DFT results

crystal; theory; remark; push-out rate per path for descending the step at 25 °C [s⁻¹]; push-out rate per path for descending the step at 100 °C [s⁻¹]; push-out rate per path for descending the step at 250 °C [s⁻¹]; push-out rate per path for descending the step at 400 °C [s⁻¹]
lone Ru adatom at an A step (square microfacet) of Ru(0001), with Mg at every third step-edge site; transition-state theory on r2SCAN+rVV10 with PBEsol's prefactor; "this method missed its lab check on barriers; the adatom is metastable, as it's lower once it enters or rearranges the surface; the slab's magnetism may be an artefact; the added element's arrangement is assumed; the prefactor is assumed, and may be tenfold off"; 220000; 6.1e+06; 2.7e+08; 2.2e+09
Rh/Rh(111), single adatom at a B-type step with alternating Rh and Al edge atoms; transition-state theory on RPBE with PBEsol's prefactor; "the same calculation in r2SCAN+rVV10 missed its lab check on barriers; the adatom is metastable, as it's lower once it enters or rearranges the surface; the added element's arrangement is assumed; the prefactor is assumed, and may be tenfold off"; 1.8e+08; 1.2e+09; 1e+10; 3.4e+10
single Al atom adsorbed at a close-packed step of Cu(100); transition-state theory on PBEsol with r2SCAN+rVV10's prefactor; "the same calculation in r2SCAN+rVV10 missed its lab check on barriers; the prefactor is assumed, and may be tenfold off"; 890000; 2.1e+07; 8e+08; 6e+09
a single Ir adatom at an A step (with a square microfacet), with Ru in every second site of its edge, of Ir(111); transition-state theory on RPBE with PBEsol's prefactor; "the same calculation in r2SCAN+rVV10 missed its lab check on barriers; the added element's arrangement is assumed; the prefactor is assumed, and may be tenfold off"; 6.5e+06; 8.9e+07; 1.8e+09; 9.2e+09
single Al atom adsorbed at a close-packed step of Mo(110); transition-state theory on PBEsol with r2SCAN+rVV10's prefactor; "the same calculation in r2SCAN+rVV10 missed its lab check on barriers; the prefactor is assumed, and may be tenfold off"; 6.1e-06; 0.024; 290; 54000